Calculated properties

formula & space group & system & theory & result \\
\hline
Sr2GeS4 & P21/m & - & PBEsol & lattice parameter a 6.660 Å; unit-cell edge length b 6.608 Å; c 8.155 Å \\
Ni3In intermetallic & Pm-3m & - & PBEsol+DMFT & highest long-lived on-site d-electron moment in the paramagnetic (PM) phase 0.192 Bohr magnetons; max. instantaneous d moment 0.998 Bohr magnetons; quasiparticle mass enhancement 1.852 \\
F2OPb2 (100) surface & P42/nmc & 8.2 Å slab & LDA & electron affinity (EA) 3.31 eV \\
NaTlO2 & I41/amd & Mg substituting for Na, 1 in 8 & PET-MAD-S 1.6 (machine-learned potential) & ΔE_sub -2.17 eV \\